First-principles data

CsCo2AsTe [I4mm, #107] / r2SCAN meta-GGA / D_calc: 5.90 g/cm3 / energy above the convex hull of competing phases: 186 meV per atom / atomization energy per atom: 3.38 eV/atom / DOS(E_F): 0.13 per eV per atom